Computed values

Crystal	Space group	Case	Method	Remark	Result
MgZnSe2	P-4m2, No. 115	substitutional tantalum impurity at the magnesium site (Ta_Mg), chemically ordered alloy	G0W0 from r2SCAN + r2SCAN+rVV10 relaxation energies	spin-orbit coupling matters here, and is left out; less sure for a partly filled d or f shell; an unsure finite-size correction; the host's gap may be too narrow; not converged with the cell's size; not checked against measurements	E(3+/2+) - E_VBM 0.99 eV
sinoite (disilicon dinitride oxide)	-	nitrogen-nitrogen pair (N_O–N_O), charge +2, atom: N with 1 N at 1.27 Å and 2 Si at 1.95 Å, part of the defect	r2SCAN	-	QTAIM atomic charge of N in the ground state -0.84 e
zinc oxide	-	substitutional nickel impurity at the zinc site (Ni_Zn), total spin moment of 3 μB in the +1 charge state and 2 μB in the 0 charge state	r2SCAN + one-dimensional multiphonon theory with HSE06 coupling	the carrier changes its orbital on the way; such values missed their lab check badly, and real capture can be far faster	direct NMP hole capture cross section, 300 K, charge state 0 5.2e-15 cm²
monoclinic zirconia	-	niobium-oxygen pair (Nb_Zr–O_i), lowest-energy structure taken separately for each charge	HSE06	the supercell may bias an open shell's anisotropy; not checked against measurements	formation energy shift per percent of tensile biaxial (001) strain, q = -2, at EF = EV 13 meV/%; strain derivative of the defect formation energy under uniaxial tension along [100], charge state -2, Fermi level at the VBM 23 meV/%
S_C associated with H near the interface of SiO2 on 4H-SiC(11-20)	-	2.2 Å into the 4H-SiC from interface 1	TASK	one site in one model; a metastable level in HSE06; the same calculation in HSE06 missed its lab check	position of the +1/0 charge transition level relative to the valence-band maximum of 4H-SiC 2.95 eV; position of the 0/-1 charge transition level relative to the valence-band maximum of 4H-SiC 2.29 eV
gallium arsenide	-	silicon-vacancy pair (Si_As–V_As), charge +2, Cs symmetry, local vibrational mode: the 2nd highest of 3	r2SCAN	-	harmonic frequency 409 cm^-1; ω_harm (64-site cell, 1 k-point) 402 cm^-1; harmonic wavenumber for ²⁸Si → ³⁰Si isotopic substitution at the Si atom of the defect 398 cm^-1
amorphous In-Ga-O with In:Ga = 1:1	-	O atom (bonded to 1 In and 2 Ga; 3.39 Å from the defect) at an O vacancy holding one H (charge -1; as H on metal; the missing O was bonded to 4 In; nearest metals In at 2.0 Å, In at 2.1 Å, In at 2.3 Å, In at 2.4 Å and In at 3.8 Å)	r2SCAN	not checked against measurements; a learned potential made the glass; it may ionize in a larger cell; metals trap two of the electrons, and in HSE06 such forms are almost never as stable as charge +1; without the cell's charged background, about 0.2 eV higher per unit of positive charge; with the core hole its sign may differ	O 1s binding energy shift in the initial-state approximation, relative to the O mean in the pristine film 0.49 eV; O 1s binding energy shift without final-state effects, relative to the same atom in the absence of the defect 0.15 eV
near-interfacial oxygen vacancy in the SiO2/Si(110) system	-	interface 1, depth 0.7 Å into a-SiO2, 2 silicon neighbors	TASK	one site in one model; shallow levels aren't counted	equilibrium charge state for any Fermi level position in the Si gap 0.00 e
Rh(111) (clean surface)	-	surface Rh atom (bonded to H and 9 Rh, and to C of the adsorbate; 0.2 Å above the adsorbate-free surface's top heavy atom) beside the adsorbed product of the step OMe* → H2C=O* + H* (earlier: OMe is adsorbed alone), coverage 1.01 × 10¹⁴ cm⁻²	r2SCAN+rVV10	the product may have lower forms	d_Rh-H 1.80 Å; minimum Rh–Rh bond length 2.71 Å; d_max(Rh–Rh) 2.78 Å; Rh(surface)-C(adsorbate) bond distance 2.06 Å
HfZrO4	Pc	Co on Hf's site, polar orthorhombic phase, Hf and Zr in alternate (001) planes, charge 0, spin 5/2, about C1 symmetry, nucleus: Zr with 7 O at 2.05 to 2.29 Å, 3.65 Å from the atom with the most spin	HSE06	hardly checked against measurements for such a metal; a lower, rearranged state exists; the isotropic part is numerically unsure by about 3 MHz; the isotropic part lacks core polarization	⁹¹Zr principal hyperfine coupling constant of smallest magnitude -1.67 MHz; zirconium-91 principal hyperfine coupling (intermediate in magnitude) -1.97 MHz; ⁹¹Zr principal hyperfine coupling constant of largest magnitude -3.13 MHz
4H-silicon carbide	-	boron-beryllium pair (B_Si–Be_Si), 4H polytype, charge 0, spin 1/2, on the hexagonal site of Si and the hexagonal site of Si, about C1 symmetry, nucleus: C with 4 Si at 1.89 to 1.93 Å, 3.06 Å from the atom with the most spin	PBEsol on HSE06 geometries	the cell is far too small for this state	A_iso(¹³C) 2.02 MHz; b(¹³C) (where A∥ = a + 2b) 2.63 MHz; net unpaired spin inside the atomic Voronoi polyhedron 0.024 electrons
indium phosphide	-	beryllium-magnesium pair (Be_In–Mg_In), charge 0, Cs symmetry, local vibrational mode: the 7th highest of 11 found about its light atoms, in a phonon gap	r2SCAN	its lab check passed, but had no case like this; the defect has a further local mode, which wasn't calculated; further local modes may be missing	harmonic frequency 243 cm^-1